Calculated properties

| compound | space group | case | theory | formation energy E_f [eV] |
|---|---|---|---|---|
| orthorhombic MgSiN₂ | Pna2₁, No. 33 | V_N (q = 0) center (site 1 of 2), 32-atom supercell, elemental reference states | DFT-PBEsol | 5.45 |